- triclinic MnTlF6 (P-1): r2SCAN+U largest atomic moment 3.29 μB, magnetisation 0.00 T, lead of parallel spins over the best other order -2 meV per magnetic atom
- tetragonal VAgRb2Cl6 (I4/m): HSE06 hybrid DFT (remark: the magnetic order is undecided) largest atomic moment 1.76 μB, magnetisation 0.00 T, lead of parallel spins over the best other order 0.0 meV per magnetic atom
- monoclinic V2F7 (C2/c): r2SCAN+U largest atomic moment 1.52 μB, magnetisation 0.00 T, lead of parallel spins over the best other order -2 meV per magnetic atom
- ScMnSi2 (Pbam): r2SCAN meta-GGA largest atomic moment 2.40 μB, magnetisation 0.00 T, size of the spin polarisation at Fermi level 0.00 %, lead of parallel spins over the best other order -59 meV per magnetic atom
- trigonal GaCrTi3Ge3 (P-31m): r2SCAN meta-GGA largest atomic moment 2.37 μB, magnetisation 0.00 T, size of the spin polarisation at Fermi level 0.00 %, lead of parallel spins over the best other order -24 meV per magnetic atom
- tetragonal Ni2MgF6 (P42/mnm): r2SCAN+U largest atomic moment 1.75 μB, magnetisation 0.00 T, lead of parallel spins over the best other order -8 meV per magnetic atom
- pyrochlore Ru2Ca2O7: r2SCAN meta-GGA largest atomic moment 1.37 μB, magnetisation 0.00 T, lead of parallel spins over the best other order -134 meV per magnetic atom
- orthorhombic Mn2GaO5B (Pbam): r2SCAN+U largest atomic moment 4.20 μB, magnetisation 0.00 T, lead of parallel spins over the best other order -37.1 meV per magnetic atom